Computed values

ordered Sn0.3Ge0.1Si0.6 in Cm, neutral silicon monovacancy (site 2 of 6), relative to the pure elements, supercell of 30 atoms by SevenNet-l3i5 (machine-learned potential) (remark: doubtful: a label or description may not fit the structure that was computed) => ΔE_f 0.83 eV
Nb3Te4 in P6_3/m, substitutional gold impurity at the niobium site, 16.7% Au-doped by TASK => DOS within ~0.4 eV of E_F 0.394 states/eV per atom
Ti2Ir3Sn2 in R3m, (11-20) surface, 6.6 Å film by PET-OMat-S (machine-learned potential) => surface energy per unit area 1.38 J/m²
Sc2NiAl in P4/mmm, (110) surface, 9.1 Å thick layer by DFT-r2SCAN => E_vac − E_F 3.76 eV
MoFe3Co in P1 by DFT-r2SCAN (remark: doubtful) => polycrystalline longitudinal sound velocity 6.116 km s⁻¹, S-wave velocity of the polycrystalline material 3.293 km s⁻¹, θ_D from the mean sound velocity 473.6 K
CuZnOS in P3m1 by DFT (LDA) => DOS within ~0.2 eV of E_F 0.398 states/eV per atom, average Fermi velocity 3.796 10⁵ m/s
VW5N6 in P-6m2, neutral W vacancy (site 3 of 3), 48-atom cell, from the pure elements by DFT-HSE06 (remark: doubtful: it includes the strain energy of another functional's geometry) => ΔE_f -1.55 eV
Mg7Sc in Fm-3m, neutral Mg interstitial, 64-atom cell by DFT (LDA) => DOS within ~0.4 eV of E_F 0.721 states/eV per atom
CoNi2Sn4 in C2/m, (001) surface, 10.0 Å thick layer by DFT-PBEsol => DOS within ~0.2 eV of E_F 0.583 states/eV per atom
Pd6ZnBi in P4/mmm by vdW-DF3-opt2 => DOS within ~0.4 eV of E_F 0.674 states/eV per atom
In3Al3P5Sb in Cm, neutral phosphorus monovacancy (site 4 of 5), relative to the pure elements, supercell of 36 atoms by SevenNet-0+D3(BJ) (machine-learned potential) => ΔE_f 2.39 eV
Hg2PCl2 in C2/m, substitutional aluminum impurity at the mercury site (next to 1 Cl and 1 P), 1 in every 12 substituted by DFT (LDA) (remark: doubtful: it includes the strain energy of another functional's geometry) => energy of substitution -1.72 eV